1. Si-I, substitutional Cd impurity (Cd<sub>Si</sub>), charge +1, spin 3/2, about Td symmetry, nucleus: Si with 4 Si at 2.35 to 2.36 Å, 5.97 Å from the atom with the most spin, mean of 12 alike: HSE06 hybrid DFT (remark: the isotropic part lacks core polarization) principal ²⁹Si hyperfine value (smallest in size) -2.64 MHz, principal ²⁹Si hyperfine value (middle in size) -2.73 MHz, principal ²⁹Si hyperfine value (largest in size) -7.91 MHz
2. zinc-blende SiGe (space group F-43m), P on Ge's site next to a vacancy of Si, an ordered alloy, charge 0, spin 1/2, about Cs symmetry, nucleus: Si with 4 Ge at 2.39 to 2.41 Å, 2.4 Å from the atom with the most spin, mean of 2 alike: HSE06 hybrid DFT (remark: the isotropic part lacks core polarization) principal ²⁹Si hyperfine value (smallest in size) -3.49 MHz, principal ²⁹Si hyperfine value (middle in size) -5.77 MHz, principal ²⁹Si hyperfine value (largest in size) -17.4 MHz
3. 4H-SiC (space group P63mc), C on Si's site next to a vacancy of Si, 4H polytype, charge -3, spin 1/2, on the hexagonal site of Si and the quasi-cubic site of Si, about Cs symmetry, nucleus: Si with 4 C at 1.87 to 1.89 Å, 4.64 Å from the atom with the most spin, mean of 2 alike: HSE06 hybrid DFT (remark: the isotropic part lacks core polarization) principal ²⁹Si hyperfine value (smallest in size) -7.19 MHz, principal ²⁹Si hyperfine value (middle in size) -7.37 MHz, principal ²⁹Si hyperfine value (largest in size) -11.7 MHz
4. beta-Si<sub>3</sub>N<sub>4</sub>, missing Si atom (v<sub>Si</sub>), charge 0, spin 1, about Cs symmetry, nucleus: Si with 4 N at 1.73 to 1.74 Å, 4.38 Å from the atom with the most spin, mean of 2 alike: HSE06 hybrid DFT (remark: the isotropic part lacks core polarization) principal ²⁹Si hyperfine value (smallest in size) -1.71 MHz, principal ²⁹Si hyperfine value (middle in size) -1.74 MHz, principal ²⁹Si hyperfine value (largest in size) -2.89 MHz
5. low quartz (SiO<sub>2</sub>), F–F defect pair (F<sub>i</sub>–F<sub>i</sub>), charge -1, spin 1/2, about C1 symmetry, nucleus: Si with 4 O at 1.60 to 1.66 Å, 1.66 Å from the atom with the most spin: HSE06 hybrid DFT (remark: this charge is never the stable one; HSE06, which gave the structure, may spread the hole too far; the isotropic part lacks core polarization) principal ²⁹Si hyperfine value (smallest in size) 17.7 MHz, principal ²⁹Si hyperfine value (middle in size) 21.3 MHz, principal ²⁹Si hyperfine value (largest in size) 21.6 MHz
6. sinoite (Si<sub>2</sub>N<sub>2</sub>O), oxygen divacancy (v<sub>O</sub>–v<sub>O</sub>), charge -1, spin 1/2, about Cs symmetry, nucleus: Si with 3 N at 1.76 to 1.80 Å and 1 Si at 2.44 Å, 2.85 Å from the atom with the most spin, mean of 2 alike: HSE06 hybrid DFT (remark: the isotropic part lacks core polarization) principal ²⁹Si hyperfine value (smallest in size) -1.31 MHz, principal ²⁹Si hyperfine value (middle in size) -3.37 MHz, principal ²⁹Si hyperfine value (largest in size) -26.2 MHz